First-principles data

r²SCAN gives Zn on Al's site near the interface of amorphous Al2O3 on amorphous InGaZnO4 (1.3 Å into the amorphous Al2O3 from interface 2, at a site bonded to 4 O) (remark: one site in one model; shallow levels aren't counted) a stable defect charge at EF − EV = 0, with EV that of a-InGaZnO₄ of 0.00 e and a q(EF = E_CBM), a-InGaZnO₄ of -1 e. TASK gives the oxygen vacancy with adjacent nitrogen substitution (2 N for 2 O) close to the interface of amorphous SiO₂ on amorphous InGaZnO₄ (model 2) (0.5 Å from interface 2 on the amorphous InGaZnO₄ side) (remark: one site in one model; shallow levels aren't counted; involves a charge at which two N have bonded as N2 or its anion; the defect moves or rebonds away from this site; a nearby site is lower; a lower state of another sort isn't counted; includes a wider rearrangement of the stack) a stable defect charge at EF − EV = 0, with EV that of a-InGaZnO₄ of 6 e.